DFT results

| Compound | Case | Functional | Remark | Result |
|---|---|---|---|---|
| amorphous InGaZnO4 | Ga atom (bonded to 4 O; 3.37 Å from the defect) (the lower in coupling of 2 such) at interstitial H (charge -1; as a hydroxyl; nearest metals Ga at 2.5 Å, Ga at 2.5 Å, Zn at 2.6 Å, Zn at 3.0 Å and In at 3.3 Å) | DFT (r2SCAN) | such values missed their lab check; a learned potential made the glass; it may ionize in a larger cell; metals trap two of the electrons, and in HSE06 such forms are almost never as stable as charge +1; includes a lasting rearrangement of the glass | nuclear quadrupole coupling constant C_Q of ⁷¹Ga -21.9 MHz; EFG asymmetry parameter η 0.69 |
| amorphous SiO$_{2}$ surface with 4.1 OH groups per nm² | band of the rock of CH3 bonded to Si (mixed with the antisymmetric Si-C stretch of CH3 bonded to Si; the 2nd highest in wavenumber of 3 such; 2 modes per cell) at the reacting site after the step O-H* + SiMe3Cl → O-SiMe3* + HCl, 1.5 nm² supercell | DFT (PBEsol) | not checked against measurements; one small patch, and a learned potential made the glass; the product may have lower forms | integrated IR absorption intensity per cell, polarised along the surface normal 8.6 km/mol |